## AlCaSiO4F [C2/c, No. 15]
r²SCAN0 results
magnetic moment per atom: 0.00 μB/atom

## ZrSc3N4 [Cmmm, No. 65]
r²SCAN results
Fermi velocity (RMS average): 8.63 10⁵ m/s
ħω_p,a: 5.13 eV
intraband plasma frequency for b-axis polarisation: 4.92 eV
ω_p,c: 5.15 eV

## K2HfO3 [P63/mcm]
HSE results
lattice thermal conductivity along the most conductive direction at 300 K from the Boltzmann transport equation with HSE06: 6.29 W/(m K)

## Ir2CaP2 [P3_221, No. 154]
r²SCAN results
magnetic moment per atom: 0.00 μB/atom

## Ag2ZnIn2S5 [C2221]
HSE results
computed minimum direct band gap: 1.72 eV

## Lu4Ba3O9 [R3, No. 146]
r²SCAN results
remark: without LO-TO splitting
top zone-centre optical mode: 685 cm-1

## (1 1 0)-oriented Ti2CaO4 surface [Cmcm, No. 63]
r²SCAN results
surface formation energy: 1.37 J m⁻²

## ThTi2O6 (thorium titanate) [C2/c, No. 15], gap: HSE06, wavelength: 589, thickness: 500
an independent-particle absorption spectrum (r²SCAN, shifted to HSE06's gap) results
computed absorption onset offset E_onset − E_g: 0.15 eV
n(589 nm): 2.24
birefringence (λ = 589 nm): 0.138